{"formula": "InSb2S4Cl", "sg": "C2/m", "case": "O on Cl's site", "xc": "HSE06", "charge-state transition level (−1/0) referenced to the VBM [eV]": 0.01, "charge-state transition level (−1/0) under the CBM [eV]": 2.19}
{"formula": "wurtzite MgSe", "sg": "P63mc", "case": "interstitial H", "xc": "r²SCAN+rVV10 with HSE06 band edges", "charge-state transition level (−1/+1) referenced to the VBM [eV]": 2.09, "charge-state transition level (−1/+1) under the CBM [eV]": 1.59}
{"formula": "KS2O3", "sg": "Cc", "case": "interstitial H", "xc": "r²SCAN with HSE06 band edges", "unpaired electron number in the q = +1 state": 0.00, "unpaired electron number in the q = 0 state": 1, "unpaired electron number in the q = -1 state": 0.00}
{"formula": "tetragonal scheelite bismuth orthovanadate", "case": "Bi interstitial", "xc": "HSE06", "charge-state transition level (+2/+3) referenced to the VBM [eV]": 2.27, "charge-state transition level (+2/+3) under the CBM [eV]": 1.02, "charge-state transition level (+1/+2) referenced to the VBM [eV]": 3.21, "charge-state transition level (+1/+2) under the CBM [eV]": 0.08}